Computed values

| Formula | Space group | Theory | Result |
|---|---|---|---|
| Mg₂CdSnTe₄ | No. 10 | DFT (PBEsol) | shear modulus (Hill average) 26.18 GPa; Young's modulus (Hill average) 66.95 GPa; highest zone-centre vibration of the computed cell 212.1 cm⁻¹; Poisson's ratio (Hill average) 0.279; longitudinal speed of sound in a polycrystal 3.781 km/s; transverse speed of sound in a polycrystal 2.095 km/s |
| In₅P₃S₃ | No. 25 | PET-OMat-S (machine-learned potential) | shear modulus (Hill average) 18.14 GPa; Young's modulus (Hill average) 46.32 GPa; Poisson's ratio (Hill average) 0.277; longitudinal speed of sound in a polycrystal 3.756 km/s; transverse speed of sound in a polycrystal 2.086 km/s; elastic Debye temperature 228.8 K |
| In₂Ga₃As₄P | No. 8 | DFT (PBEsol) | shear modulus (Hill average) 36.43 GPa; Young's modulus (Hill average) 92.12 GPa; highest zone-centre vibration of the computed cell 342.7 cm⁻¹; energy of mixing from Ga5As4P and In5As4P in the Imm2 structure 15.81 meV/atom; Poisson's ratio (Hill average) 0.264; Vickers hardness (empirical estimate) 5.501 GPa |
| K2Na2STe | P4mm | DFT (PBEsol) | shear modulus (Hill average) 11.65 GPa; Young's modulus (Hill average) 29.49 GPa; elastic constant C11 39.51 GPa; elastic constant C12 6.30 GPa; elastic constant C13 15.45 GPa |
| KTlS | P3m1 | PET-OMat-S (machine-learned potential) | shear modulus (Hill average) 6.11 GPa; Young's modulus (Hill average) 15.63 GPa; elastic constant C11 21.85 GPa; elastic constant C12 7.91 GPa; elastic constant C13 6.79 GPa; elastic constant C33 19.60 GPa |
| CsRbCd₂As₂ | No. 99 | DFT (PBEsol) | shear modulus (Hill average) 14.07 GPa; Young's modulus (Hill average) 34.90 GPa; elastic constant C11 59.10 GPa; elastic constant C12 10.46 GPa; elastic constant C13 12.50 GPa |
| ordered Mg₀.₂Cd₀.₈S | No. 160 | PET-MAD-S 1.6 (machine-learned potential) | shear modulus (Hill average) 15.69 GPa; Young's modulus (Hill average) 43.29 GPa; elastic constant C11 85.87 GPa; elastic constant C12 48.96 GPa; elastic constant C13 43.48 GPa; elastic constant C33 94.13 GPa |
| CsRb₃Fe₂O₄ | No. 38 | SevenNet-l3i5 (machine-learned potential) | shear modulus (Hill average) 11.29 GPa; Young's modulus (Hill average) 28.97 GPa; Poisson's ratio (Hill average) 0.283; longitudinal speed of sound in a polycrystal 3.179 km/s; transverse speed of sound in a polycrystal 1.749 km/s; elastic Debye temperature 197.4 K |
| HfSiC2 | Pmn21 | PET-MAD-S 1.6 (machine-learned potential) | shear modulus (Hill average) 142.2 GPa; Young's modulus (Hill average) 347.2 GPa; Poisson's ratio (Hill average) 0.221; longitudinal speed of sound in a polycrystal 6.898 km/s; transverse speed of sound in a polycrystal 4.128 km/s; elastic Debye temperature 602.9 K |
| Ti3TaGe2 | P-3m1 | PET-MAD-S 1.6 (machine-learned potential) | shear modulus (Hill average) 63.09 GPa; Young's modulus (Hill average) 164.5 GPa; elastic constant C11 232.4 GPa; elastic constant C12 127.5 GPa; elastic constant C13 57.74 GPa; elastic constant C33 308.7 GPa |
| Mo₈Al₃B | No. 89 | MACE-MPA-0 (machine-learned potential) | shear modulus (Hill average) 88.44 GPa; Young's modulus (Hill average) 239.5 GPa; elastic constant C11 415.5 GPa; elastic constant C12 220.5 GPa; elastic constant C13 224.6 GPa; elastic constant C33 316.3 GPa |
| ZnCu₇ | No. 225 | PET-OMat-S (machine-learned potential) | shear modulus (Hill average) 44.11 GPa; Young's modulus (Hill average) 119.3 GPa; elastic constant C11 163.9 GPa; elastic constant C12 119.9 GPa; elastic constant C44 70.07 GPa; Poisson's ratio (Hill average) 0.352 |
| MnCo₃Ga₄ | No. 123 | PET-OMat-S (machine-learned potential) | shear modulus (Hill average) 64.66 GPa; Young's modulus (Hill average) 169.3 GPa; elastic constant C11 234.8 GPa; elastic constant C12 91.83 GPa; elastic constant C13 128.1 GPa; elastic constant C33 170.3 GPa |
| PbSiS4 | I-4 | PET-OMat-S (machine-learned potential) | shear modulus (Hill average) 7.51 GPa; Young's modulus (Hill average) 18.64 GPa; elastic constant C11 23.13 GPa; elastic constant C12 -0.35 GPa; elastic constant C13 12.02 GPa; elastic constant C33 20.78 GPa |
| Ca2Pd3In | R-3m | MACE-MPA-0 (machine-learned potential) | shear modulus (Hill average) 31.61 GPa; Young's modulus (Hill average) 82.54 GPa; elastic constant C11 117.5 GPa; elastic constant C12 34.48 GPa; elastic constant C13 50.02 GPa; elastic constant C33 138.2 GPa |
| MoSiSb | No. 107 | PET-OMAD-S (machine-learned potential) | shear modulus (Hill average) 82.65 GPa; Young's modulus (Hill average) 209.0 GPa; elastic constant C11 254.0 GPa; elastic constant C12 106.8 GPa; elastic constant C13 95.94 GPa; elastic constant C33 226.7 GPa |
| Sc₂AgC | No. 166 | MACE-MPA-0 (machine-learned potential) | shear modulus (Hill average) 36.40 GPa; Young's modulus (Hill average) 94.23 GPa; elastic constant C11 151.1 GPa; elastic constant C12 49.08 GPa; elastic constant C13 48.07 GPa; elastic constant C33 104.9 GPa |
| ordered Zr₄Al₀.₅Ga₀.₅ | No. 83 | PET-OMat-S (machine-learned potential) | shear modulus (Hill average) 32.11 GPa; Young's modulus (Hill average) 85.63 GPa; elastic constant C11 122.5 GPa; elastic constant C12 65.77 GPa; elastic constant C13 74.70 GPa; elastic constant C33 97.90 GPa |
| SrCN₂ | No. 12 | r2SCAN meta-GGA | shear modulus (Hill average) 12.81 GPa; Young's modulus (Hill average) 35.96 GPa; highest zone-centre vibration of the computed cell 2071 cm⁻¹; Poisson's ratio (Hill average) 0.404; longitudinal speed of sound in a polycrystal 5.089 km/s; transverse speed of sound in a polycrystal 2.042 km/s |
| Mg₃CdZn₄Te₈ | No. 156 | PET-OMAD-S (machine-learned potential) | shear modulus (Hill average) 16.07 GPa; Young's modulus (Hill average) 42.65 GPa; elastic constant C11 63.76 GPa; elastic constant C12 31.93 GPa; elastic constant C13 25.46 GPa; elastic constant C33 76.07 GPa |
| GaTaO₄ | No. 12 | DFT (PBEsol) | shear modulus (Hill average) 66.48 GPa; Young's modulus (Hill average) 178.5 GPa; highest zone-centre vibration of the computed cell 921.6 cm⁻¹; Poisson's ratio (Hill average) 0.342; longitudinal speed of sound in a polycrystal 6.299 km/s; transverse speed of sound in a polycrystal 3.084 km/s |
| Hg3Zn2Se5 | Imm2 | DFT (PBEsol) | shear modulus (Hill average) 18.86 GPa; Young's modulus (Hill average) 50.88 GPa; Poisson's ratio (Hill average) 0.349; longitudinal speed of sound in a polycrystal 3.361 km/s; transverse speed of sound in a polycrystal 1.619 km/s; elastic Debye temperature 182.9 K |
| Be₃Zn₃TeSe₅ | No. 8 | MACE-MPA-0 (machine-learned potential) | shear modulus (Hill average) 31.15 GPa; Young's modulus (Hill average) 80.28 GPa; highest zone-centre vibration of the computed cell 503.7 cm⁻¹; energy of mixing from BeZnTe2 and BeZnSe2 in the R3m structure 37.56 meV/atom; Poisson's ratio (Hill average) 0.288; longitudinal speed of sound in a polycrystal 4.676 km/s |
| NaIBr₆ | No. 148 | r2SCAN meta-GGA | shear modulus (Hill average) 6.00 GPa; Young's modulus (Hill average) 15.51 GPa; elastic constant C11 20.58 GPa; elastic constant C12 7.16 GPa; elastic constant C13 8.28 GPa |
| HfZrNb₂Ge₂ | No. 107 | PET-MAD-S 1.6 (machine-learned potential) | shear modulus (Hill average) 43.96 GPa; Young's modulus (Hill average) 118.8 GPa; elastic constant C11 163.3 GPa; elastic constant C12 156.0 GPa; elastic constant C13 70.84 GPa; elastic constant C33 280.4 GPa |
| NaRhTe₂ | No. 166 | DFT (PBEsol) | shear modulus (Hill average) 21.58 GPa; Young's modulus (Hill average) 55.80 GPa; elastic constant C11 105.9 GPa; elastic constant C12 36.70 GPa; elastic constant C13 27.46 GPa |
| NaGeSb | No. 160 | DFT-LDA | shear modulus (Hill average) 17.51 GPa; Young's modulus (Hill average) 44.53 GPa; elastic constant C11 72.73 GPa; elastic constant C12 19.75 GPa; elastic constant C13 20.43 GPa; elastic constant C33 38.66 GPa |
| WOI₄ | No. 87 | rVV10 | shear modulus (Hill average) 16.17 GPa; Young's modulus (Hill average) 41.37 GPa; Poisson's ratio (Hill average) 0.279 |
| SrCaYAgSe4 | P2/m | SevenNet-l3i5 (machine-learned potential) | shear modulus (Hill average) 21.16 GPa; Young's modulus (Hill average) 55.73 GPa; highest zone-centre vibration of the computed cell 206.6 cm⁻¹; energy of mixing from Ca2YAgSe4 and Sr2YAgSe4 in the P2/m structure -8.250 meV/atom; Poisson's ratio (Hill average) 0.317; longitudinal speed of sound in a polycrystal 3.984 km/s |
| LaYBi₂ | No. 166 | MACE-MPA-0 (machine-learned potential) | shear modulus (Hill average) 29.02 GPa; Young's modulus (Hill average) 72.71 GPa; elastic constant C11 85.29 GPa; elastic constant C12 26.32 GPa; elastic constant C13 35.53 GPa; elastic constant C33 76.05 GPa |
| LaPd₂Au₄ | No. 139 | PET-MAD-S 1.6 (machine-learned potential) | shear modulus (Hill average) 27.24 GPa; Young's modulus (Hill average) 76.06 GPa; elastic constant C11 158.6 GPa; elastic constant C12 130.7 GPa; elastic constant C13 86.12 GPa; elastic constant C33 179.4 GPa |
| Ta5Nb3AlGaGe2 | P1 | PET-MAD-S 1.6 (machine-learned potential) | shear modulus (Hill average) 97.20 GPa; Young's modulus (Hill average) 246.0 GPa; highest zone-centre vibration of the computed cell 410.8 cm⁻¹; energy of mixing from Ta8AlGaGe2 and Nb8AlGaGe2 in the P422 structure 0.377 meV/atom; Poisson's ratio (Hill average) 0.266; longitudinal speed of sound in a polycrystal 5.100 km/s |